{"formula": "monoclinic Al₃In₃As₄Sb₂", "sg": "#8", "case": "neutral antimony vacancy (next to 4 Al), 36-site supercell, all Δμ = 0 relative to the elemental phases", "xc": "vdW-DF3-opt1", "remark": "doubtful: it includes the strain energy of another functional's geometry", "E_f [eV]": 2.94}